compound  symmetry  case  measured  method  remark  result
InGa5As6  R3  -  -  MN12-SX  -  theoretical E_gap 1.0 eV
CaPtFeSi2  I-4m2  -  -  PBEsol+DMFT  -  theoretical E_gap 0.0 eV
Ta2PtAl3  R-3m  -  -  DFT (r2SCAN)  -  V/N 15 Å³ per atom
CoMoN2  P63/mmc  -  -  DFT (r2SCAN)  -  wavenumber of the lowest-lying optical phonon at the Brillouin zone centre (negative if imaginary) 88.14 cm-1
In2GeF4  I4/mmm  -  -  rVV10  -  CBM effective mass 0.31 m₀
NaLi2TlI4  Cmmm  -  -  DFT (PBEsol)  -  average electronic part of the relative permittivity 4.469; polarization-averaged long-wavelength refractive index 2.114
LaScTa2O8  C2  -3% biaxial strain in the (100) plane, other dimensions held  -  evGW0@PBEsol  -  theoretical Eg (direct) 6.060 eV
SrRh4P3  P4/mmm  -  -  r²SCAN+SOC  -  enthalpy of formation -1.0 eV per atom
Na2LiPb  F-43m  -  -  r²SCAN+rVV10  -  average DOS within approximately ±0.2 eV of the Fermi level 0.506 states/eV per atom; Fermi velocity averaged over the Fermi surface 5.635 10⁵ m/s
B3PAsSb  P3m1  at 8 GPa  -  DFT (r2SCAN)  -  ΔV/V0 -5.264 %
pyrochlore Sc2Si2O7  Fd-3m  -3% biaxial strain in the (111) plane  unstrained Sc2Si2O7 (thortveitite, C2/m): refractive index 1.809 (single crystal, at 589 nm, greatest principal value)  r²SCAN+D3(BJ)-ATM  -  wavenumber of the lowest-lying optical phonon at the Brillouin zone centre (negative if imaginary) -54.41 cm-1; average electronic part of the relative permittivity 4.078; polarization-averaged long-wavelength refractive index 2.019; extraordinary minus ordinary refractive index 0.005
ScMg6Y  P4/mmm  -  -  DFT (LDA)  without LO-TO splitting  highest optical phonon frequency at Γ 250 cm-1
PbCdSn2Se4  Pmmm  -  -  MACE-MPA-0 (machine-learned potential)  -  GH 18.26 GPa; Hill Young's modulus EH 48.52 GPa; isotropic Poisson ratio (VRH) 0.329; longitudinal wave velocity of the polycrystalline aggregate 3.277 km/s; transverse acoustic velocity vT in polycrystalline form 1.656 km/s; θD^el 183.8 K
CsIrS2  R3m  -  -  DFT (PBEsol)  -  V/N 22 Å³ per atom
Cd2Pb2SeTe3  R3m  on the lattice of Cd2Hg2SeTe3  -  GW (G₀W₀@r²SCAN)  -  theoretical E_gap 1.2 eV
SrRhO6I  P312  -  -  DFT (PBEsol)  without LO-TO splitting  highest optical phonon frequency at Γ 654 cm-1